Q: What does HSE06+D3 give for C₇H₈S (No. 4)?
A: The shortest distance from H to its first shell of neighbours is 1.081 Å and the longest distance from H to its first shell of neighbours is 1.342 Å.